We ran PET-MAD-S 1.6 (machine-learned potential) on NbVB2 [Pm, No. 6] and found that its average volume per atom is 10.3 Å³/atom. When the (110) facet of L21 FeCo2Ga (t_film = 6.0 Å) is calculated with GGA-PBEsol, the E_vac − EF is 4.86 eV. When the (010) facet of Ca2YAu3 [Cmmm, No. 65] (t_film = 22.8 Å) is calculated with r²SCAN, the average nearest-neighbor distance is 3.039 angstrom, the distance between the top and bottom atomic planes of the slab is 20.56 angstrom and the shortest interatomic contact is 2.919 angstrom. When ordered Mg0.5Cd0.5In2O4 [R3m, No. 160] is calculated with HSE, the theoretical largest gap near EF is 2.145 eV and the theoretical HOMO-LUMO energy gap ΔEHL is 2.145 eV. We ran r2SCAN+SOC on the (10-10) facet of Ca2Pd3Sb [P63/mmc, No. 194] (t_film = 14.5 Å) (remark: doubtful: it includes the strain energy of another functional's geometry) and found that its surface energy is 1.05 J m⁻². When a P atom occupying an As lattice site in YPt5As [P4/mmm, No. 123] (1/4 substitution) is calculated with r²SCAN, the density of states within about 0.4 eV of the Fermi energy is 0.250 states/eV per atom. We ran HSE on the (010) surface of AuTe2Cl [Cm] (4.0 Å film) (remark: doubtful) and found that its theoretical minimum direct band gap is 0.923 eV. We ran HSEsol on a 2D form of In2S3 [Cmc21, No. 36] (2-layer) and found that its CBM depth below vacuum is 4.81 eV. When the (101) surface of Au5Zn4Ge [P4/mmm] (6.3 Å film) is calculated with HSE12s (remark: doubtful: it includes the strain energy of another functional's geometry), the surface energy is 0.82 J m⁻². When the (100) facet of ordered AlP0.4As0.2Sb0.4 [Imm2, No. 44] (t_film = 8.2 Å) is calculated with optB86b-vdW, the IP is 5.42 eV. We ran GGA-PBEsol on a Ge atom occupying a Ga lattice site in MAX-phase Ti2GaN (1/8 substitution) and found that its density of states within about 0.4 eV of the Fermi energy is 0.433 states/eV per atom. When the (11-20) facet of CdInPS [R3m, No. 160] (t_film = 8.3 Å) is calculated with HSE03, the theoretical VBM–CBM gap is 2.15 eV. When layered perovskite K2ZnF4 is calculated with HISS, the theoretical minimum direct band gap is 9.207 eV. We ran GGA-PBEsol on a Sb atom occupying a Si lattice site in ZnSiO3 [Ibam, No. 72] (1/12 substitution) and found that its energy of substitution is 5.68 eV. We ran HSE on a La atom occupying a Nb lattice site in Nb3S4 [P63/m, No. 176] (1/12 substitution) and found that its energy of substitution is -0.43 eV. We ran vdW-DF-C09 on the (10-10) facet of CaPtAl [P-62m, No. 189] (t_film = 5.9 Å) (remark: doubtful) and found that its E_vac − EF is 2.31 eV.